First-principles data

We ran HSE06 on Tl₃CO₃F in P6₃/m and found that its high-frequency dielectric constant is 4.01, its refractive index (RI) is 2.00, its optical anisotropy Δn is 0.178, its reflectivity below the band gap is 0.111 and its α_e is 17.6 Å³ per formula unit.